crystal & case & functional & remark & leading-edge position of the O K-edge XAS at σ_abs = 0.25 Mb [eV] & center of mass of the O K-edge XAS spectrum between 528 and 548 eV [eV] & O K-edge XANES peak energy (peak 1 of 2) [eV] & position of the 2nd of 2 oxygen K-edge absorption peaks [eV] \\
\hline
amorphous InGaZnO4 & O atom (neighbours Ga at 1.79 Å (which has 4 O), Zn at 1.91 Å (4 O), Zn at 1.93 Å (4 O)), defect-free quenched configuration #5, spectral broadening 1 eV, measured ZnO peak used as the energy calibration standard & r2SCAN with a full core hole & such values missed their lab check; a learned potential made the glass & 532.05 & 538.57 & 535.8 & 537.6 \\